Simulation summary

When an Al_Si center (next to 4 Si) in orthorhombic GeSi2 in Pmna, no. 53 (1 out of 16) is calculated with PET-OMat-S (machine-learned potential), the substitutional energy is 0.6 eV.
When a Mg_Ti center in hexagonal Cu2Ti in P6/mmm, no. 191 (1 out of 9) is calculated with DFT-r2SCAN, the substitutional energy is 1.1 eV.
We ran WC on Bi substituting for Si in SiGe in Pmmn (1 in 16) (remark: doubtful: it includes the strain energy of another functional's geometry) and found that its substitutional energy is 1.3 eV.
When a Mn_Cd center (site 2 of 4) in monoclinic Cd4Mg2S5Se in Cm, no. 8 (1 out of 12) is calculated with DFT-PBEsol, the substitutional energy is 0.5 eV.
We ran DFT-PBEsol on Ti substituting for Sc (next to 6 C) in ScAl2CNO in R-3m (1 in 6) and found that its substitutional energy is 0.5 eV.
When a Zn_Al center (site 2 of 2) in monoclinic Al2GaIn3As6 in Pm, no. 6 (1 out of 4) is calculated with DFT-HSE06 (remark: doubtful: it includes the strain energy of another functional's geometry), the substitutional energy is 1.4 eV.
When a Ba_Sr center in tetragonal Sn4In2PdSr2 in I4/mmm, no. 139 (1 out of 8) is calculated with BEEF-vdW (remark: doubtful: it includes the strain energy of another functional's geometry), the substitutional energy is -0.3 eV.
When a Sb_Bi center in tetragonal BiCa2O4 in I41/amd, no. 141 (1 out of 4) is calculated with DFT-r2SCAN, the substitutional energy is -2.1 eV.
We ran DFT-HSE06 on a Hf_Zr center in cubic TaZrK2O6 in Fm-3m, no. 225 (1 out of 4) and found that its substitutional energy is -0.2 eV.
When a Fe_Ni center (site 2 of 3) in monoclinic Ni9Hf2Mg in C2/m, no. 12 (1 out of 27) is calculated with DFT-r2SCAN (remark: doubtful: it includes the strain energy of another functional's geometry), the substitutional energy is -0.1 eV.
We ran DFT-r2SCAN on a Sn_Si center in A15 Cr3Si (1 out of 8) and found that its substitutional energy is 2.9 eV.
When Ru substituting for Ta in Ta2PdS6 in C2/m (1 in 6) is calculated with rVV10, the substitutional energy is 3.1 eV.